ordered W0.5Mo0.5S2, sheet, +2% uniaxial strain along the shortest lattice vector | HSE06@PBE | calculated band gap: 2.31 eV
ordered AlP0.25As0.75 (Amm2) | MACE-MPA-0 (machine-learned potential) | volume: 22.7 Å³ per atom
ordered GaP0.4As0.6 (Imm2) | PBEsol | mean electron mass: 0.06 electron masses
ordered Cd0.875Hg0.125Se (P3m1) | LAK | hole mass (harmonic mean over directions): 0.322 m_e
lead scandium tantalum oxide Pb2ScTaO6 (Pmm2) | HSE06 | calculated band gap: 3.54 eV
cesium lutetium sulfide CsLuS2 (P6_3/mmc), ε_biax = +3% in the (0001) plane | PET-OMAD-S+D3(BJ) (machine-learned potential) | volume: 26.6 Å³ per atom
HfCs2Cl3I3 (R3m) | PBE (remark: doubtful) | mean electron mass: 1.64 electron masses
lead hafnium selenide PbHf3Se8 (Cmmm), uniaxial [010] strain of -0.75% | SevenNet-l3i5 (machine-learned potential) | energy relative to the unstrained cell: 0.384 meV/atom | uniaxial stress, positive in tension: -0.587 GPa
Al2TeSe (R3m), +1.5% shear strain between [11-20] and [0001] | PBE+D3(BJ) | energy relative to the unstrained cell: 0.179 meV/atom | shear stress: 0.142 GPa
VW2N3 (R32), R32 order with 42% unlike pairs | PBE (remark: doubtful: it includes the strain energy of another functional's geometry) | energy of formation: -0.67 eV per atom
cubic TiSrO3, +1.6% [110] uniaxial strain, lateral dimensions fixed | r2SCAN+rVV10 | energy relative to the unstrained cell: 3.037 meV/atom | uniaxial stress, positive in tension: 5.465 GPa
rutile SnO2 (P4_2/mnm), uniaxial [001] strain of +2% | LDA | lowest optical phonon at the zone centre (negative if imaginary): 58.32 cm⁻¹